Computed values

HSE06@PBE predicts that wurtzite GaN (under uniaxial strain of +1% in the [0001] direction) has a theoretical band gap of 3.11 eV. When unstrained GaN (P63mc) is measured, the band gap is 3.39 eV (bulk).
DFT-r2SCAN gives cubic SrHfO₃ (No. 221) (remark: without LO-TO splitting) an ω_max(Γ) of 589 1/cm.
LAK predicts that C1 Hf2 Mo1 N2 (No. 156) has a density of states within about 0.2 eV of the Fermi energy of 0.350 states/eV per atom.
GFN1-xTB (tight binding) predicts that Ge1 N8 Si5 (No. 82) (-1.5% biaxial strain parallel to (001)) has a CBM effective mass of 1.12 m0.
MACE-MPA-0 (machine-learned potential) predicts that O5 Sn1 W1 (No. 31) (remark: without LO-TO splitting) has an ω_max(Γ) of 857 1/cm.
DFT-PBEsol gives C2 Cr1 Mo1 (No. 164) (keeping the MoVC₂ lattice) a density of states within about 0.2 eV of the Fermi energy of 0.486 states/eV per atom, a mean magnitude of the group velocity on the Fermi surface of 2.847 10⁵ m/s, a direction-averaged Drude plasma frequency of 3.838 eV, an ab-plane unscreened plasma frequency of 3.841 eV, a c-axis Drude plasma frequency of 3.833 eV and an orientation-averaged ρλ product of 11.66 10⁻¹⁶ Ω m².
DFT (LDA) predicts that Co1 Mn1 Ni2 (No. 47) has a total magnetic moment per atom of 1.37 μB/atom.
DFT-PBE predicts that BaSrTi2O6 (Amm2) has a CBM effective mass of 0.75 m0.
PET-MAD-S 1.6 (machine-learned potential) predicts that Hf3 N4 Ti1 (No. 166) ((101̄0) plane strained biaxially by +2.4%, remaining dimensions unchanged) has a ΔE vs. the undeformed cell of 20.57 meV/atom and a mean in-plane normal stress in the tension-positive convention of 11.70 GPa.
DFT-PBE gives antiperovskite Ti₃AlN (under uniaxial strain of -1.5% in the [110] direction) (remark: without LO-TO splitting) an ω_max(Γ) of 648 1/cm.
MACE-MPA-0 (machine-learned potential) predicts that Mn4 Se1 Te3 (No. 187) has a V/N of 22.9 Å^3/atom.
PET-OMat-S (machine-learned potential) gives C1 N1 Nb1 V1 (No. 25) a V/N of 10.2 Å^3/atom.